First-principles data

the Ca-Mg-Pd compound CaMg₄Pd₅ [No. 123] was studied in r2SCAN meta-GGA, where its mean Bader atomic volume of calcium equals 13.2 Å³, its mean Bader atomic volume of magnesium equals 5.6 Å³ and its mean Bader atomic volume of palladium equals 26.4 Å³. Within r2SCAN meta-GGA, the Ni-Rh-Pd compound NiRh₂Pd₂ [No. 164] is found to have a CIE L* of 88, a CIE a* of -2, a b* coordinate in CIELAB colour space of 3 and a colour coordinate C* (CIELAB) of 4. the Hf-Fe-Zn compound Hf₂FeZn [No. 123] was studied in r2SCAN meta-GGA, where its interband ε2 at 0.5 eV equals 43, its interband ε2 at 0.75 eV equals 37, its interband ε2 at 1 eV equals 28, its interband ε2 at 1.25 eV equals 22, its interband ε2 at 1.5 eV equals 19 and its interband ε2 at 2 eV equals 16. V12NiAl3 [Pmmm] was studied in r2SCAN meta-GGA, where its plasma energy equals 2.46 eV, its root-mean-square Fermi velocity equals 1.61 ×10⁵ m/s, its figure of merit ρ0λ equals 14.1 ×10⁻¹⁶ Ω m², its lowest free-carrier plasma energy equals 1.99 eV, its largest intraband plasma frequency equals 2.70 eV and its resistivity–mean free path product along the best axis equals 12.1 ×10⁻¹⁶ Ω m². Sc2Au3 [I4/mmm] was studied in r2SCAN meta-GGA, where its N(EF) equals 0.45 per eV per atom. orthorhombic I [No. 64] was studied in r2SCAN+rVV10 shifted to the HSE06 gap, where its static index of refraction (electronic only) equals 3.14, its high-frequency dielectric constant ε∞ equals 9.85, its optical constant n at 589 nm equals 5.34, its long-wavelength birefringence equals 2.169, its birefringence Δn at 589 nm equals 5.371 and its direct absorption edge (α = 1 μm⁻¹) equals 2.11 eV. As measured, it has a refractive index of 3.34 (at 1800 nm). Within r2SCAN meta-GGA, K4AgCd3F12 [Im-3m] is found to have an average partial charge on potassium by Bader partitioning of 0.92 e, an average partial charge on silver by Bader partitioning of 1.26 e, an average partial charge on cadmium by Bader partitioning of 1.50 e and an average partial charge on fluorine by Bader partitioning of -0.78 e. C₆H₈O₄Zn [No. 13] was studied in r2SCAN+rVV10, where its C11 equals 43.2 GPa, its C12 equals 19.0 GPa, its C13 equals 21.0 GPa, its C22 equals 38.9 GPa, its C23 equals 8.5 GPa and its C33 equals 33.7 GPa. BaLaAuS3 [Pnma] was studied in r2SCAN+rVV10, where its convex hull distance ΔE_hull equals 27 meV/atom, its cohesion energy equals 5.14 eV/atom, its mass density equals 6.16 g/cm³ and its E_form (SOC) equals -1.890 eV/atom. CaCu₉Ge₄ (calcium copper germanide) [No. 140] was studied in r2SCAN meta-GGA, where its mean Bader atomic volume of calcium equals 14.3 Å³, its mean Bader atomic volume of copper equals 12.8 Å³ and its mean Bader atomic volume of germanium equals 17.0 Å³. Within r2SCAN+U, InVO₂ (indium vanadium oxide) [No. 12] is found to have an occupation n_5s per In atom of 0.9, a barycentre of the filled part of the In 5s band referenced to the Fermi energy of -6.22 eV, an occupation n_5p per In atom of 1.5, a barycentre of the filled part of the In 5p band referenced to the Fermi energy of -4.00 eV, an occupation n_3d per V atom of 3.1 and a barycentre of the filled part of the V 3d band referenced to the Fermi energy of -2.57 eV. Within HSE06 hybrid DFT, ZnSnF₄ (zinc tin fluoride) [No. 1] is found to have a calculated direct gap Eg^dir of 4.55 eV, a calculated band gap with SOC of 4.48 eV and a calculated minimum direct band gap with spin-orbit coupling of 4.53 eV. the La-Co-Ga compound La₄Co₃Ga₁₆ [No. 123] was studied in r2SCAN meta-GGA, where its real dielectric function ε1(633 nm) equals 1.1 and its imaginary relative permittivity (2nk) at 633 nm equals 34. Within r2SCAN+U, MgZrV₂O₆ (magnesium zirconium vanadium oxide) [No. 1] is found to have a net magnetization of 0.00 μB/atom. Within HSE06 hybrid DFT, BaCaZnSb2 [Cmc21] is found to have a calculated energy gap of 0.53 eV. the Ti-Mo-Zn compound Ti₆Mo₂Zn [No. 12] was studied in r2SCAN meta-GGA, where its mean Bader atomic volume of titanium equals 13.3 Å³, its mean Bader atomic volume of molybdenum equals 23.0 Å³ and its mean Bader atomic volume of zinc equals 21.3 Å³. Hf₂Ti₄Ga₃N₃ (hafnium titanium gallium nitride) [No. 15] was studied in r2SCAN meta-GGA, where its mean Bader atomic volume of hafnium equals 13.9 Å³, its mean Bader atomic volume of titanium equals 9.7 Å³, its mean Bader atomic volume of gallium equals 20.7 Å³ and its mean Bader atomic volume of nitrogen equals 11.5 Å³. CsNaAg₂Po₂ [No. 164] was studied in r2SCAN+rVV10, where its CBM effective mass equals 0.06 m_e. Within r2SCAN meta-GGA, the Sr-Au-In compound SrAu₂In₄ [No. 65] is found to have a Sr 4d contribution to N(EF) in states per eV per Sr atom of 0.28, an Au 5d contribution to N(EF) in states per eV per Au atom of 0.063, an In 5s contribution to N(EF) in states per eV per In atom of 0.077 and an In 5p contribution to N(EF) in states per eV per In atom of 0.29. Na₂ThSnTe₄ (sodium thorium tin telluride) [No. 10] was studied in r2SCAN+rVV10 shifted to the HSE06 gap, where its static index of refraction (electronic only) equals 3.01, its high-frequency dielectric constant ε∞ equals 9.07, its optical constant n at 589 nm equals 3.81, its long-wavelength birefringence equals 0.420, its birefringence Δn at 589 nm equals 1.143 and its direct absorption edge (α = 1 μm⁻¹) equals 1.95 eV. Within r2SCAN meta-GGA, Ir2SnSb [Pmc21] is found to have a real dielectric function ε1(633 nm) of 2.0 and an imaginary relative permittivity (2nk) at 633 nm of 19. Within r2SCAN+rVV10, K₂CoTiS₄ (potassium cobalt titanium sulfide) [No. 70] is found to have a net magnetization of 0.00 μB/atom. Within r2SCAN meta-GGA, Ag₅ScSe₄ (silver scandium selenide) [No. 12] is found to have a modulus of rigidity (G) of 13.9 GPa, a tensile modulus of 38.8 GPa, a Poisson's coefficient ν of 0.40, a mass density of 7.04 g/cm³, a bulk modulus (K) of 61.8 GPa and an AU of 1.9. HgNO₃ [No. 4] was studied in r2SCAN+rVV10, where its occupation n_5d per Hg atom equals 9.9, its Hg 5d-band center vs. VBM (occupied states) equals -4.68 eV, its occupation n_2p per N atom equals 1.8, its N 2p-band center vs. VBM (occupied states) equals -7.92 eV, its occupation n_2p per O atom equals 4.5 and its O 2p-band center vs. VBM (occupied states) equals -3.37 eV. Within r2SCAN meta-GGA, HfZrFe2 [P4/mmm] (remark: metallic, and in good metals electrons carry most of the heat) is found to have a Pugh's ductility index (B/G) of 1.99, a speed of longitudinal sound waves of 4.82 km/s, a transverse speed of sound of 2.64 km/s, a mean sound speed of 2.95 km/s, a T_Debye of 350 K and a minimum lattice thermal conductivity of 0.89 W/(m·K). Within r2SCAN meta-GGA, Y₃MgRhPt₂Zn₂ [No. 38] is found to have a NN Rh–Zn separation of 2.61 Å, a NN Mg–Rh separation of 2.66 Å, a NN Y–Rh separation of 2.71 Å, a NN Mg–Pt separation of 2.78 Å and a NN Y–Pt separation of 2.92 Å. Within r2SCAN meta-GGA, the Ag-Au-Bi compound AgAu₅Bi [No. 123] is found to have an interband ε2 at 3 eV of 7.8 and an interband ε2 at 5 eV of 4.3. perovskite HgTiO₃ [No. 167] was studied in r2SCAN shifted to the HSE06 gap, where its direct absorption edge (α = 1 μm⁻¹) equals 3.32 eV, its calculated onset energy in excess of the band gap Eg equals 0.52 eV, its direct absorption edge (α = 10 μm⁻¹) equals 3.63 eV, its direct optical absorption coefficient α at λ = 589 nm equals 0.00 per μm and its maximum theoretical PV efficiency for a 0.5-micrometer-thick absorber (direct absorption only) equals 1.9 %. Within r2SCAN meta-GGA, Pt₂AuB₂ (platinum gold boride) [No. 139] is found to have a Pt 5d contribution to N(EF) in states per eV per Pt atom of 0.15, an Au 5d contribution to N(EF) in states per eV per Au atom of 0.062 and a B 2p contribution to N(EF) in states per eV per B atom of 0.15. Within r2SCAN+U, Mg₃₀ZnMnO₃₂ (magnesium zinc manganese oxide) [No. 123] is found to have a mh* (ab plane) of 30 m_e and a c-axis hole effective mass of 39 m_e. Within r2SCAN+rVV10, Mg₅Al₂Sb₆ (magnesium aluminum antimonide) [No. 55] is found to have a modulus of rigidity (G) of 11.4 GPa, a tensile modulus of 31.5 GPa, a Poisson's coefficient ν of 0.39, a mass density of 4.52 g/cm³, a bulk modulus (K) of 46.2 GPa and an AU of 12. C₂₆H₃₆Cd₂N₂S₆ [No. 2] was studied in r2SCAN+rVV10, where its C45 equals 2.8 GPa, its C46 equals 0.5 GPa and its C56 equals -0.8 GPa.